{"compound": "C₅H₁₀N₂S₅", "space_group": "P1̄, #2", "method": "r2SCAN with spin–orbit coupling", "spin splitting ΔEVB [meV]": 0.00, "k-linear spin-splitting coefficient of the valence band [eV Å]": 0.00, "conduction band spin-splitting energy [meV]": 0.00, "conduction-band spin-splitting constant α [eV Å]": 0.00}
{"compound": "Ba1 Hg1 S2", "space_group": "Pmc2₁, #26", "method": "r2SCAN with spin–orbit coupling", "spin splitting ΔEVB [meV]": 8, "conduction band spin-splitting energy [meV]": 0.00}
{"compound": "AgC4O2Br2", "space_group": "P21/c", "method": "r2SCAN with spin–orbit coupling", "spin splitting ΔEVB [meV]": 0.00, "k-linear spin-splitting coefficient of the valence band [eV Å]": 0.00, "conduction band spin-splitting energy [meV]": 0.00, "conduction-band spin-splitting constant α [eV Å]": 0.00}
{"compound": "K2CdPb", "space_group": "Cmcm", "method": "r2SCAN with spin–orbit coupling", "spin splitting ΔEVB [meV]": 0.00, "k-linear spin-splitting coefficient of the valence band [eV Å]": 0.00, "conduction band spin-splitting energy [meV]": 0.00, "conduction-band spin-splitting constant α [eV Å]": 0.00}
{"compound": "H1 I1 O4 Zn1", "space_group": "Cc, #9", "method": "r2SCAN with spin–orbit coupling", "spin splitting ΔEVB [meV]": 13, "conduction band spin-splitting energy [meV]": 45, "conduction-band spin-splitting constant α [eV Å]": 0.25}
{"compound": "Si1 Te4 Tl2 Zn1", "space_group": "I4̄2m, #121", "method": "r2SCAN with spin–orbit coupling", "spin splitting ΔEVB [meV]": 0.00, "conduction band spin-splitting energy [meV]": 10, "conduction-band spin-splitting constant α [eV Å]": 0.31}
{"compound": "Ge2 O3 Rb2", "space_group": "I2₁3, #199", "method": "r2SCAN with spin–orbit coupling", "spin splitting ΔEVB [meV]": 0.00, "conduction band spin-splitting energy [meV]": 59, "conduction-band spin-splitting constant α [eV Å]": 0.50}
{"compound": "Li1 N2 V1", "space_group": "Pna2₁, #33", "method": "r2SCAN with spin–orbit coupling", "spin splitting ΔEVB [meV]": 0.00, "conduction band spin-splitting energy [meV]": 3}
{"compound": "K1 Li1 S3 Zr1", "space_group": "P2₁/m, #11", "method": "r2SCAN with spin–orbit coupling", "spin splitting ΔEVB [meV]": 0.00, "k-linear spin-splitting coefficient of the valence band [eV Å]": 0.00, "conduction band spin-splitting energy [meV]": 0.00, "conduction-band spin-splitting constant α [eV Å]": 0.00}
{"compound": "Na2LiAgSe2", "space_group": "Ibam", "method": "r2SCAN with spin–orbit coupling", "spin splitting ΔEVB [meV]": 0.00, "k-linear spin-splitting coefficient of the valence band [eV Å]": 0.00, "conduction band spin-splitting energy [meV]": 0.00, "conduction-band spin-splitting constant α [eV Å]": 0.00}
{"compound": "KBa4(BO3)3", "space_group": "Ama2", "method": "r2SCAN with spin–orbit coupling", "spin splitting ΔEVB [meV]": 0.00, "conduction band spin-splitting energy [meV]": 0.00}
{"compound": "InPS4", "space_group": "P-1", "method": "r2SCAN with spin–orbit coupling", "spin splitting ΔEVB [meV]": 0.00, "k-linear spin-splitting coefficient of the valence band [eV Å]": 0.00, "conduction band spin-splitting energy [meV]": 0.00, "conduction-band spin-splitting constant α [eV Å]": 0.00}
{"compound": "In1 O6 Sc1 Tl2", "space_group": "R3, #146", "method": "r2SCAN with spin–orbit coupling", "spin splitting ΔEVB [meV]": 30, "conduction band spin-splitting energy [meV]": 0.00, "conduction-band spin-splitting constant α [eV Å]": 0.06}
{"compound": "OsO₃F₂ (osmium trioxide difluoride)", "space_group": "P2₁/c, #14", "method": "r2SCAN with spin–orbit coupling", "spin splitting ΔEVB [meV]": 0.00, "k-linear spin-splitting coefficient of the valence band [eV Å]": 0.00, "conduction band spin-splitting energy [meV]": 0.00, "conduction-band spin-splitting constant α [eV Å]": 0.00}
{"compound": "K3AcSb2O6", "space_group": "P-3m1", "method": "r2SCAN with spin–orbit coupling", "spin splitting ΔEVB [meV]": 0.00, "k-linear spin-splitting coefficient of the valence band [eV Å]": 0.00, "conduction band spin-splitting energy [meV]": 0.00, "conduction-band spin-splitting constant α [eV Å]": 0.00}
{"compound": "Ba1 La2 Se4", "space_group": "I4̄2d, #122", "method": "r2SCAN with spin–orbit coupling", "spin splitting ΔEVB [meV]": 0.00, "conduction band spin-splitting energy [meV]": 0.00}
{"compound": "Ga2 Ge1 Te4", "space_group": "I4̄, #82", "method": "r2SCAN with spin–orbit coupling", "spin splitting ΔEVB [meV]": 88, "conduction band spin-splitting energy [meV]": 0.00}
{"compound": "Ag5Au3S4", "space_group": "P1", "method": "r2SCAN with spin–orbit coupling", "spin splitting ΔEVB [meV]": 15, "k-linear spin-splitting coefficient of the valence band [eV Å]": 0.14, "conduction band spin-splitting energy [meV]": 27}
{"compound": "O20 Sn9 Ti1", "space_group": "C2/m, #12", "method": "r2SCAN with spin–orbit coupling", "spin splitting ΔEVB [meV]": 0.00, "k-linear spin-splitting coefficient of the valence band [eV Å]": 0.00, "conduction band spin-splitting energy [meV]": 0.00, "conduction-band spin-splitting constant α [eV Å]": 0.00}
{"compound": "Br3 Ga1 Ge1", "space_group": "Cmcm, #63", "method": "r2SCAN with spin–orbit coupling", "spin splitting ΔEVB [meV]": 0.00, "k-linear spin-splitting coefficient of the valence band [eV Å]": 0.00, "conduction band spin-splitting energy [meV]": 0.00, "conduction-band spin-splitting constant α [eV Å]": 0.00}
{"compound": "LiAlSi4O10", "space_group": "P2/c", "method": "r2SCAN with spin–orbit coupling", "spin splitting ΔEVB [meV]": 0.00, "k-linear spin-splitting coefficient of the valence band [eV Å]": 0.00, "conduction band spin-splitting energy [meV]": 0.00, "conduction-band spin-splitting constant α [eV Å]": 0.00}
{"compound": "SnH₆C₂OSF₂", "space_group": "P1̄, #2", "method": "r2SCAN with spin–orbit coupling", "spin splitting ΔEVB [meV]": 0.00, "k-linear spin-splitting coefficient of the valence band [eV Å]": 0.00, "conduction band spin-splitting energy [meV]": 0.00, "conduction-band spin-splitting constant α [eV Å]": 0.00}
{"compound": "Hg1 I4 Pb2", "space_group": "R3̄m, #166", "method": "r2SCAN with spin–orbit coupling", "spin splitting ΔEVB [meV]": 0.00, "k-linear spin-splitting coefficient of the valence band [eV Å]": 0.00, "conduction band spin-splitting energy [meV]": 0.00, "conduction-band spin-splitting constant α [eV Å]": 0.00}
{"compound": "Cu1 O32 W8 Y5", "space_group": "C2, #5", "method": "r2SCAN with spin–orbit coupling", "spin splitting ΔEVB [meV]": 3, "conduction band spin-splitting energy [meV]": 8, "conduction-band spin-splitting constant α [eV Å]": 0.12}